chalcopyrite cadmium germanium phosphide by r²SCAN => highest longitudinal-optic (LO) polar mode frequency 393 cm-1
Ba$_2$CuF$_7$ (space group C2/c) by r²SCAN => highest longitudinal-optic (LO) polar mode frequency 678 cm-1
Rb2PdH4 (space group P42/mnm) by r²SCAN => highest longitudinal-optic (LO) polar mode frequency 1588 cm-1
Ag5(BF4)F4 (space group I-4) by r²SCAN => highest longitudinal-optic (LO) polar mode frequency 1073 cm-1
BaIn$_2$As$_2$ (space group P2/m) by r²SCAN and r²SCAN+rVV10 => highest longitudinal-optic (LO) polar mode frequency 215 cm-1
MgHgSe$_2$ (space group R3m) by r²SCAN and r²SCAN+rVV10 => highest longitudinal-optic (LO) polar mode frequency 310 cm-1
Gd2ZnTiO6 (space group P21/c) by r²SCAN and HSE06 => highest longitudinal-optic (LO) polar mode frequency 691 cm-1
Ca$_2$ZnSb$_2$ (space group Cmc2$_1$) by r²SCAN and r²SCAN+rVV10 => highest longitudinal-optic (LO) polar mode frequency 246 cm-1
wurtz-kesterite Li$_2$ZnSnSe$_4$ by r²SCAN => highest longitudinal-optic (LO) polar mode frequency 362 cm-1
Ba$_3$TmRu$_2$O$_9$ (space group P6$_3$/mmc) by r²SCAN and HSE06 => highest longitudinal-optic (LO) polar mode frequency 730 cm-1
Sc$_3$IrO$_7$ (space group C222$_1$) by r²SCAN and HSE06 => highest longitudinal-optic (LO) polar mode frequency 849 cm-1
CaBi2ZrO6 (space group R3) by r²SCAN => highest longitudinal-optic (LO) polar mode frequency 649 cm-1
LiC$_3$O$_3$N$_3$H$_3$Cl (space group R3m) by r²SCAN and r²SCAN+rVV10 => highest longitudinal-optic (LO) polar mode frequency 3200 cm-1
γ-copper molybdate by r²SCAN and HSE06 => highest longitudinal-optic (LO) polar mode frequency 1009 cm-1
CaLa$_2$SnO$_6$ (space group R$\bar{3}$) by r²SCAN => highest longitudinal-optic (LO) polar mode frequency 647 cm-1
CaY$_2$PtO$_6$ (space group P2$_1$/c) by r²SCAN => highest longitudinal-optic (LO) polar mode frequency 697 cm-1
tungsten diselenide (space group P$\bar{6}$m2) by r²SCAN and r²SCAN+rVV10 => highest longitudinal-optic (LO) polar mode frequency 310 cm-1
BaPr$_2$PdO$_5$ (space group P4/mbm) by r²SCAN => highest longitudinal-optic (LO) polar mode frequency 680 cm-1
C$_4$H$_7$KO$_6$ (space group Cc) by r²SCAN and r²SCAN+rVV10 => highest longitudinal-optic (LO) polar mode frequency 3510 cm-1
Cs$_2$Mg(H$_2$P$_2$O$_7$)$_2$·2H$_2$O (space group P$\bar{1}$) by r²SCAN => highest longitudinal-optic (LO) polar mode frequency 3554 cm-1
lutetium carbodiimide (space group R32) by r²SCAN => highest longitudinal-optic (LO) polar mode frequency 2267 cm-1
SrAgInF6 (space group P42nm) by r²SCAN (remark: has imaginary modes) => highest longitudinal-optic (LO) polar mode frequency 512 cm-1
BiIn$_2$SbO$_8$ (space group Cmmm) by r²SCAN => highest longitudinal-optic (LO) polar mode frequency 738 cm-1
MgRu2O6 (space group P-31m) by r²SCAN and HSE06 => highest longitudinal-optic (LO) polar mode frequency 739 cm-1
BaAg2NiF6 (space group P21/c) by r²SCAN+U and HSE06 => highest longitudinal-optic (LO) polar mode frequency 461 cm-1
CaV(CO$_3$)$_2$ (space group R$\bar{3}$) by r²SCAN+U and HSE06 => highest longitudinal-optic (LO) polar mode frequency 1571 cm-1
NASICON-type SrTi$_4$(PO$_4$)$_6$ by r²SCAN => highest longitudinal-optic (LO) polar mode frequency 1236 cm-1
CuS$_3$O$_9$ (space group Cc) by r²SCAN and HSE06 => highest longitudinal-optic (LO) polar mode frequency 1380 cm-1
sodium indate (space group R$\bar{3}$m) by r²SCAN => highest longitudinal-optic (LO) polar mode frequency 552 cm-1
BaCuAs$_2$O$_7$ (space group P2$_1$/c) by r²SCAN and HSE06 => highest longitudinal-optic (LO) polar mode frequency 928 cm-1
CaAgP (space group Pnma) by r²SCAN => highest longitudinal-optic (LO) polar mode frequency 295 cm-1
MoSeCl$_3$ (space group C2/c) by r²SCAN+U+rVV10 and HSE06 => highest longitudinal-optic (LO) polar mode frequency 358 cm-1